HSE06-D3(BJ) on r2SCAN+rVV10 geometries predicts that the complex of one CO2 molecule with a free-standing hexagonal BN monolayer whose pore (one missing six-atom ring) is lined by 6 H atoms, one per rim atom (at the equilibrium physisorption geometry) (remark: the molecule can also react with the sheet) has a theoretical gap between the filled and empty levels at Γ (in a periodic sheet of 72 atoms) of 5.58 eV.
HSE06-D3(BJ) on r2SCAN+rVV10 geometries predicts that one helium atom on defect-free free-standing single-layer hexagonal BN (translocation transition state) has a theoretical gap between the filled and empty levels at Γ (in a periodic sheet of 72 atoms) of 5.63 eV.
r2SCAN+rVV10 gives one HF molecule on free-standing monolayer 1H-MoS2 with one Mo vacancy (in its physisorption well) a theoretical gap between the filled and empty levels at Γ (in a periodic sheet of 80 atoms) of 0.49 eV.
HSE06-D3(BJ) on r2SCAN+rVV10 geometries gives one Ne atom on free-standing monolayer h-BN with a four-atom hole (one N and its three neighbours) whose 6 rim atoms each carry one H (translocation transition state) a theoretical gap between the filled and empty levels at Γ (in a periodic sheet of 74 atoms) of 5.55 eV.
HSE06-D3(BJ) on r2SCAN+rVV10 geometries gives one He atom on free-standing monolayer 1H-MoS2 with two neighbouring S vacancies in the upper face (in its physisorption well on the upper side) a theoretical gap between the filled and empty levels at Γ (in a periodic sheet of 79 atoms) of 1.47 eV.
HSE06-D3(BJ) on r2SCAN+rVV10 geometries predicts that one HF molecule on free-standing monolayer 1H-WSe2 with two Se vacancies, one in each face and as close as they can be (in its physisorption well) (remark: the molecule can also react with the sheet) has a theoretical gap between the filled and empty levels at Γ (in a periodic sheet of 79 atoms) of 1.65 eV.
r2SCAN+rVV10 gives one O2 molecule on free-standing monolayer 1H-WS2 with two S vacancies, one in each face and as close as they can be (dissociated and chemisorbed) (remark: one such state, which may not be the lowest) a theoretical gap between the filled and empty levels at Γ (in a periodic sheet of 79 atoms) of 1.81 eV.